Computed values

At the HSE06 level, PtMo3Se2S2Te4 in Cm, no. 8 shows a calculated energy gap of 0.0 eV.

According to r²SCAN+rVV10, TaCsP2O8 in C2/m, no. 12 has a calculated energy gap of 4.0 eV.